Calculations on 4H-SiC(0001) with a full H monolayer on the surface Si atoms, after 3.1 nm⁻² of the H have been replaced by Br (cell area 0.98 nm²) with r2SCAN+rVV10 (remark: on the hexagonally stacked one of this polytype's two terraces) yield a broken back-bond count per simulation cell of 0. With r2SCAN+rVV10, we obtain for Ge(100)-(2×1):H (one H per dimer atom) with 12.5 O per nm² adsorbed (cell area 1.28 nm²) (remark: a rebuilt layer, which a real surface needn't reach) a broken back-bond count per simulation cell of 12. With r2SCAN+rVV10, we obtain for O-covered buckled-dimer Si0.5Ge0.5(100)-p(2×2) (9.8 O per nm², starting from the bare surface) (cell area 1.23 nm²) (remark: a rebuilt layer, which a real surface needn't reach; one random arrangement of the alloy) a broken back-bond count per simulation cell of 15. With r2SCAN+rVV10, we obtain for the clean Ni(111) surface after uptake of 14.4 S atoms/nm² (cell area 0.62 nm²) (remark: a rebuilt layer, which a real surface needn't reach; its electronic state is in doubt) a broken back-bond count per simulation cell of 34. Calculations on a rearranged form of bare monoclinic ZrO2(001), after replacing 0.9 O per nm² by S (cell area 1.07 nm²) with r2SCAN+rVV10 yield a broken back-bond count per simulation cell of 0. Calculations on initially clean GaAs(110) after adsorption of 5.9 Br atoms per nm² (cell area 1.35 nm²) with r2SCAN+rVV10 (remark: a rebuilt layer, which a real surface needn't reach) yield a broken back-bond count per simulation cell of 8. Calculations on initially bare Ir(100), after adsorbing 20.4 O per nm² (1.18 nm² cell) with r2SCAN+rVV10 (remark: a rebuilt layer, which a real surface needn't reach; r2SCAN+rVV10's magnetism here may be an artefact; this coverage is unstable against its neighbours, or a lower structure was missed) yield a broken back-bond count per simulation cell of 40. Calculations on GaN(0001), with three F for every four top Ga atoms, after replacing 3.8 N per nm² by 3 F each (cell area 1.05 nm²) with r2SCAN+rVV10 (remark: a rebuilt layer, which a real surface needn't reach; the polar slab has an unscreened field) yield a broken back-bond count per simulation cell of 2. Calculations on an otherwise bare amorphous Al2O3 slab carrying 0.9 adsorbed HBr per nm² (cell area 1.11 nm²) with r2SCAN+rVV10 (remark: a rebuilt layer, which a real surface needn't reach; one patch of a glass that a learned potential made) yield a broken back-bond count per simulation cell of 1. Calculations on the clean Pd(111) surface after uptake of 7.6 F atoms/nm² (cell area 0.79 nm²) with r2SCAN+rVV10 (remark: a rebuilt layer, which a real surface needn't reach; its electronic state is in doubt; r2SCAN+rVV10's magnetism here may be an artefact) yield a broken back-bond count per simulation cell of 5. With r2SCAN+rVV10, we obtain for the reconstructed (101) surface of α-cristobalite SiO2 with NH2, with 1.2 HCl per nm² adsorbed (cell area 1.63 nm²) (remark: the surface is metastable, as it has a lower form) a broken back-bond count per simulation cell of 0. With r2SCAN+rVV10, we obtain for MgO(111) (hydroxylated, initial bridging OH: 13.1 nm⁻², OH replaced by Br: 3.3 nm⁻²) (cell area 0.92 nm²) a broken back-bond count per simulation cell of 0.